Calculated properties

formula; space group; case; method; result
Ag2ZnSiO4; Pc; +1% biaxial strain in the (010) plane; r²SCAN; maximum distance from Ag to its first-shell neighbors 2.527 Å
monoclinic Ag5Se2Cl; C2/m; under biaxial strain of +1.6% in the (001) plane; HSE; "maximum distance from Ag to its first-shell neighbors 3.530 Å; lattice strain perpendicular to the (001) planes -2.235 %"
Ag4Sn; C2/m; +1.2% biaxial strain in the (100) plane; r²SCAN; "maximum distance from Ag to its first-shell neighbors 3.021 Å; lattice strain perpendicular to the (100) planes -1.679 %"
orthorhombic SnTiAgS4; Imma; -2% strain applied along the [001] axis; r²SCAN; "maximum distance from Ag to its first-shell neighbors 2.519 Å; mean transverse strain ε_trans 0.827 %"
orthorhombic Ag3RbI6; Cmmm; under 1.5 GPa pressure; r²SCAN; "maximum distance from Ag to its first-shell neighbors 3.023 Å; change in cell volume -6.618 %"
monoclinic V2AgScO7; C2; -0.8% strain applied along the [100] axis; HSE; "maximum distance from Ag to its first-shell neighbors 2.397 Å; mean transverse strain ε_trans 0.318 %"
monoclinic AgCuGeS3; Cm; under biaxial strain of -2.25% in the (001) plane; GGA-PBEsol; "maximum distance from Ag to its first-shell neighbors 2.498 Å; lattice strain perpendicular to the (001) planes 2.687 %"
CuAgC4N6; Amm2; +1% biaxial strain in the (001) plane; r²SCAN; maximum distance from Ag to its first-shell neighbors 2.034 Å
orthorhombic Sn2NiCu4Ag; Pmm2; -3% strain applied along the [010] axis; r²SCAN; "maximum distance from Ag to its first-shell neighbors 2.993 Å; mean transverse strain ε_trans 0.961 %"
Ag7Pb3; C2/m; at 10 GPa; r²SCAN; "maximum distance from Ag to its first-shell neighbors 3.135 Å; change in cell volume -10.04 %"
monoclinic Ag2Sb2SeS5; Cm; under 1.5 GPa pressure; r²SCAN; "maximum distance from Ag to its first-shell neighbors 2.742 Å; change in cell volume -4.029 %"
monoclinic C12H8AgN5O3; C2; under 3 GPa pressure; HSE06+D3; "maximum distance from Ag to its first-shell neighbors 2.213 Å; change in cell volume -13.84 %"
monoclinic AuAgMo16; C2/m; -0.8% strain applied along the [100] axis; r²SCAN; "maximum distance from Ag to its first-shell neighbors 3.204 Å; mean transverse strain ε_trans 0.332 %"
monoclinic CuAg9; C2/m; +1% strain applied along the [001] axis; r²SCAN; "maximum distance from Ag to its first-shell neighbors 3.060 Å; mean transverse strain ε_trans -0.376 %"
monoclinic Sn2CuAu7Ag; Cm; -1.5% strain applied along the [100] axis; r²SCAN; "maximum distance from Ag to its first-shell neighbors 3.364 Å; mean transverse strain ε_trans 0.727 %"
Ag4Au4Al; Cm; +2% biaxial strain in the (001) plane; r²SCAN; "maximum distance from Ag to its first-shell neighbors 3.063 Å; lattice strain perpendicular to the (001) planes -3.057 %"
Ag4SiGeS6; Cm; at 2 GPa; r²SCAN; "maximum distance from Ag to its first-shell neighbors 2.635 Å; change in cell volume -3.839 %"
orthorhombic Ag5Pd4; Immm; -; r²SCAN; maximum distance from Ag to its first-shell neighbors 2.889 Å
Ag3Cl5; C2/m; +2% uniaxial strain along [010]; r²SCAN; "maximum distance from Ag to its first-shell neighbors 2.580 Å; mean transverse strain ε_trans -0.210 %"
monoclinic Cu4Ag3Rh; P2/m; under biaxial strain of +1.6% in the (001) plane; r²SCAN; "maximum distance from Ag to its first-shell neighbors 2.814 Å; lattice strain perpendicular to the (001) planes -1.350 %"
monoclinic Ag6RbCsTe4; C2/m; -1.6% strain applied along the [001] axis; HSE; "maximum distance from Ag to its first-shell neighbors 3.094 Å; mean transverse strain ε_trans 0.687 %"
orthorhombic In4AuAgYb2; Amm2; +1.5% strain applied along the [010] axis; r²SCAN; "maximum distance from Ag to its first-shell neighbors 3.278 Å; mean transverse strain ε_trans -0.502 %"
orthorhombic silver(II) fluoride; Immm; -; r²SCAN+D3(BJ); maximum distance from Ag to its first-shell neighbors 2.119 Å
monoclinic Cu3Ag; C2/m; under biaxial strain of +1.2% in the (001) plane; r²SCAN; "maximum distance from Ag to its first-shell neighbors 2.705 Å; lattice strain perpendicular to the (001) planes -1.757 %"